AlH3 (R-3c), +1% uniaxial strain along [0001] / r²SCAN / E_strain 0.141 meV atom⁻¹ / σ (uniaxial, tension positive) 1.176 GPa
ordered InP0.5Sb0.5 (R-3m), +1% biaxial strain in the (0001) plane / PET-OMat-S (machine-learned potential) / E_strain 0.654 meV atom⁻¹ / mean in-plane stress σ_∥ (positive = tensile) 0.299 GPa
Ga2AlPAs2 (Imm2), +0.5% biaxial strain in the (001) plane / GFN1-xTB (tight binding) / E_strain 0.330 meV atom⁻¹ / mean in-plane stress σ_∥ (positive = tensile) 0.457 GPa
In2GaAlAs4 (Pmm2), -2.4% biaxial strain in the (100) plane, other dimensions held / PET-MAD-S 1.6 (machine-learned potential) / E_strain 14.09 meV atom⁻¹ / mean in-plane stress σ_∥ (positive = tensile) -3.870 GPa
Zn3SiO5 (P4/nmm), -1% biaxial strain in the (001) plane / GGA-PBE / E_strain 1.509 meV atom⁻¹ / mean in-plane stress σ_∥ (positive = tensile) -2.056 GPa
WMo3Te8 (Imm2), -1.5% biaxial strain in the (010) plane, other dimensions held / rev-vdW-DF2 (remark: doubtful) / E_strain 5.996 meV atom⁻¹
SnSi3CGe3 (Cm), +3% biaxial strain in the (001) plane / GGA-PBEsol / E_strain 18.23 meV atom⁻¹ / mean in-plane stress σ_∥ (positive = tensile) 4.791 GPa
In2ScGaO6 (R3), -0.8% uniaxial strain along [11-20] / GGA-PBE / E_strain 0.521 meV atom⁻¹ / σ (uniaxial, tension positive) -1.585 GPa
BiCoO3 (R3c), +2% biaxial strain in the (0001) plane / GGA-PBEsol / E_strain 8.414 meV atom⁻¹ / mean in-plane stress σ_∥ (positive = tensile) 6.408 GPa
ordered Sn0.1Ge0.7Si0.2 (R3m), +2% biaxial strain in the (0001) plane, other dimensions held / PET-MAD-S 1.6 (machine-learned potential) / E_strain 8.529 meV atom⁻¹ / mean in-plane stress σ_∥ (positive = tensile) 2.791 GPa
ordered W0.5Mo0.5S2 (P-6m2), -3% biaxial strain in the (0001) plane / PBE+D3(BJ) / E_strain 31.02 meV atom⁻¹ / mean in-plane stress σ_∥ (positive = tensile) -9.864 GPa
Au2P3 (C2/m), +4.5% uniaxial strain along [001] / GGA-PBEsol / E_strain 7.299 meV atom⁻¹ / σ (uniaxial, tension positive) 2.850 GPa
R8 Si (R-3), -1% biaxial strain in the (0001) plane / GGA-PBE / E_strain 2.311 meV atom⁻¹ / mean in-plane stress σ_∥ (positive = tensile) -2.012 GPa
ordered W0.5Mo0.5Te2 (Cm), +2% biaxial strain in the (100) plane / rev-vdW-DF2 / E_strain 8.573 meV atom⁻¹ / mean in-plane stress σ_∥ (positive = tensile) 2.720 GPa
Y2Sc5N7 (R-3m), +1% biaxial strain in the (0001) plane / PET-MAD-S 1.6 (machine-learned potential) / E_strain 3.093 meV atom⁻¹ / mean in-plane stress σ_∥ (positive = tensile) 3.982 GPa
NbTi5C2N2 (C2), +1% biaxial strain in the (001) plane / GFN1-xTB (tight binding) / E_strain 2.296 meV atom⁻¹ / mean in-plane stress σ_∥ (positive = tensile) 3.434 GPa
AlPO4 (P21), +1.5% biaxial strain in the (010) plane / MACE-MPA-0 (machine-learned potential) / E_strain 1.307 meV atom⁻¹ / mean in-plane stress σ_∥ (positive = tensile) 0.864 GPa
IrCo (R-3m), +3.6% uniaxial strain along [11-20] / PET-OMat-S (machine-learned potential) / E_strain 17.91 meV atom⁻¹ / σ (uniaxial, tension positive) 11.82 GPa
CuBiOTe (P4/nmm), +1% biaxial strain in the (001) plane / MS2 / E_strain 1.562 meV atom⁻¹ / mean in-plane stress σ_∥ (positive = tensile) 1.270 GPa
PbSiCl6 (C2), +2.4% uniaxial strain along [100] / MACE-MPA-0+D3(BJ) (machine-learned potential) / E_strain 0.503 meV atom⁻¹ / σ (uniaxial, tension positive) 0.222 GPa
KInSe2 (I-42d), +1% biaxial strain in the (001) plane / PET-OMat-S (machine-learned potential) / E_strain 0.667 meV atom⁻¹ / mean in-plane stress σ_∥ (positive = tensile) 0.334 GPa
SnSi7C4Ge4 (P3m1), +1.6% biaxial strain in the (0001) plane, other dimensions held / PET-OMat-S (machine-learned potential) / E_strain 5.283 meV atom⁻¹ / mean in-plane stress σ_∥ (positive = tensile) 3.167 GPa
GeSc2Se2Te2 (I-4m2), -1.6% biaxial strain in the (001) plane / GGA-PBE / E_strain 7.074 meV atom⁻¹ / mean in-plane stress σ_∥ (positive = tensile) -2.557 GPa
MgZnGe2O6 (R3), -0.8% uniaxial strain along [0001] / rigid-ion Morse (force field) / E_strain 0.529 meV atom⁻¹ / σ (uniaxial, tension positive) -2.200 GPa
body-centered cubic Rb, +2% uniaxial strain along [001] / PET-OMAD-S (machine-learned potential) / E_strain 0.430 meV atom⁻¹ / σ (uniaxial, tension positive) 0.158 GPa
MgZnO2 (P-4m2), +1% biaxial strain in the (001) plane / PBE+D4 / E_strain 0.625 meV atom⁻¹ / mean in-plane stress σ_∥ (positive = tensile) 0.805 GPa
cubic AlAs, +0.8% biaxial strain in the (110) plane / CHGNet 0.3.0 (machine-learned potential) / E_strain 0.450 meV atom⁻¹ / mean in-plane stress σ_∥ (positive = tensile) 0.354 GPa
InGa2AlO6 (R3), -0.5% biaxial strain in the (0001) plane / GGA-PBE / E_strain 0.807 meV atom⁻¹ / mean in-plane stress σ_∥ (positive = tensile) -2.157 GPa
YTlBr4 (Cmmm), +2.25% uniaxial strain along [001] / GGA-PBEsol / E_strain 1.460 meV atom⁻¹ / σ (uniaxial, tension positive) 0.571 GPa
FeCoPt (Imm2), +2% uniaxial strain along [010], other dimensions held / CHGNet 0.3.0 (machine-learned potential) (remark: doubtful: it relaxed to a cell whose proportions differ from the given one's by over 8%) / E_strain 1.846 meV atom⁻¹ / σ (uniaxial, tension positive) 2.342 GPa
GaTaCGe (P3m1), +1% biaxial strain in the (0001) plane / SevenNet-0 (machine-learned potential) (remark: doubtful: it relaxed to a cell whose proportions differ from the given one's by over 8%) / E_strain 1.178 meV atom⁻¹ / mean in-plane stress σ_∥ (positive = tensile) 1.111 GPa
In2Al2PBi3 (Pmm2), +2.4% biaxial strain in the (010) plane / MACE-MPA-0 (machine-learned potential) / E_strain 6.836 meV atom⁻¹ / mean in-plane stress σ_∥ (positive = tensile) 1.387 GPa